Simulation summary

Compound & Theory & Remark & ΔE of reaction with adsorbates at infinite separation [eV] \\
\hline
dissociation step *C$_{2}$H$_{5}$ → *CH$_{3}$ + *CH$_{2}$ on the (321) facet of Mo & rev-vdW-DF2 & not checked against measurements & -0.22 \\